{"formula": "orthorhombic ordered Hf0.75Ti0.25Ir", "sg": "No. 44", "case": "(100) in-plane biaxial strain of -1.5%, no out-of-plane cell relaxation", "xc": "MACE-MPA-0 (machine-learned potential)", "remark": "without LO-TO splitting", "highest optical phonon frequency at Γ [1/cm]": 237}
{"formula": "RbAu3Si", "sg": "R3m", "case": "+1% biaxial strain in the (11-20) plane", "xc": "N12", "remark": "without LO-TO splitting", "highest optical phonon frequency at Γ [1/cm]": 285}
{"formula": "rhombohedral Ga2GeS", "sg": "No. 166", "case": "using the Sc2GeS cell parameters", "xc": "DFT-LDA", "remark": "without LO-TO splitting", "highest optical phonon frequency at Γ [1/cm]": 185}
{"formula": "CaFe2Al3", "sg": "P4/mmm", "xc": "DFT (r2SCAN)", "remark": "without LO-TO splitting", "highest optical phonon frequency at Γ [1/cm]": 364}
{"formula": "Be2PdO4", "sg": "Cmmm", "xc": "SevenNet-l3i5 (machine-learned potential)", "remark": "without LO-TO splitting", "highest optical phonon frequency at Γ [1/cm]": 667}
{"formula": "TaNbPd2", "sg": "P4mm", "xc": "hybrid DFT (HSE06)", "remark": "without LO-TO splitting", "highest optical phonon frequency at Γ [1/cm]": 228}
{"formula": "monoclinic BaGeS2", "sg": "No. 6", "xc": "DFT (PBEsol)", "remark": "without LO-TO splitting", "highest optical phonon frequency at Γ [1/cm]": 344}
{"formula": "cubic V3Cr intermetallic", "sg": "No. 225", "xc": "DFT (PBEsol)", "remark": "without LO-TO splitting", "highest optical phonon frequency at Γ [1/cm]": 299}
{"formula": "hexagonal Co3Si (cobalt silicide)", "sg": "No. 194", "xc": "DFT-LDA", "remark": "without LO-TO splitting", "highest optical phonon frequency at Γ [1/cm]": 390}
{"formula": "monoclinic TaVPd10 intermetallic", "sg": "No. 12", "xc": "DFT (r2SCAN)", "remark": "without LO-TO splitting", "highest optical phonon frequency at Γ [1/cm]": 234}
{"formula": "RbReCl6", "sg": "R-3", "case": "-1% biaxial strain in the (10-10) plane", "xc": "DFT (PBEsol)", "remark": "without LO-TO splitting", "highest optical phonon frequency at Γ [1/cm]": 374}
{"formula": "orthorhombic Cu6SnWSe4S4", "sg": "No. 44", "case": "(010) in-plane biaxial strain of +0.8%", "xc": "hybrid DFT (HSE06)", "remark": "without LO-TO splitting", "highest optical phonon frequency at Γ [1/cm]": 442}